First-principles data

With rev-vdW-DF2 on r2SCAN+rVV10 geometries, we obtain for the reaction La-O + H2O → La-OH + H-O of one molecule with one La-O bond in amorphous LaAlO3 (lowest found in a search over such bonds) (remark: barely checked against measurements; a learned potential made the glass; probably about 0.2 eV too low, to judge by coupled cluster on molecules; the search is unsure in glasses with a metal; the molecule may have easier ways to react; the attacked bond doesn't fully break) a transition-state energy relative to the gas-phase molecule and pristine glass of -0.69 eV.

With r2SCAN+rVV10, we obtain for the reaction [C4H9S]* + InMe3 → Me* + [C4H9S]InMe2 (InMe3 = trimethylindium) at a full inhibitor layer of butanethiol (bound by BuSH → C4H9S* + ½ H2; 5.9 per nm²) on clean (110) surface of molybdenum (slab cell with a surface area of 1.54 nm²) (remark: not checked against measurements; from a constrained structure, not a true saddle; the top may be a constrained point on the way into the layer) a ΔE‡ relative to the separated reactants of 2.49 eV.

Calculations on the reaction [C5H9O2]* + MoCl5 → Cl* + [C5H9O2]MoCl4* at a full inhibitor layer of pivalic acid (bound by tBuCOOH + OH* → C5H9O2* + H2O; 3.6 per nm²) on amorphous Al2O3 with 7.2 OH/nm² (slab cell with a surface area of 1.11 nm²) with rev-vdW-DF2//r2SCAN+rVV10 (remark: not checked against measurements; from a constrained structure, not a true saddle; one patch of a glass that a learned potential made; the slab has a lower form) yield a ΔE‡ relative to the separated reactants of 3.32 eV and an activation barrier from the adsorbed state of 3.68 eV.

Calculations on the reaction Si-N + HF → Si-F + H-N of one molecule with one Si-N bond in hydrogenated a-SiCN containing 21 atom % H (Si46N32C26H28 supercell) (mean of representative bonds, n = 2) with rev-vdW-DF2 on r2SCAN+rVV10 geometries (remark: barely checked against measurements; the glass is a bond-switching model; this glass's gap and easiest reactions may be those of defects; probably about 0.2 eV too low, to judge by coupled cluster on molecules; many such bonds gave no path; at some sites the attacked bond doesn't fully break; at some sites a higher saddle may lie on the way) yield a transition-state energy relative to the gas-phase molecule and pristine glass of 0.94 eV and an energy barrier relative to the most stable pre-reaction complex at the bond of 1.43 eV.